DFT (PBE) predicts that a two-dimensional crystal of WReMoS3Se3 has a mixing enthalpy ΔH_mix with respect to WMo2S3Se3 and WRe2S3Se3 in the same 2D structure of 21.40 meV per atom.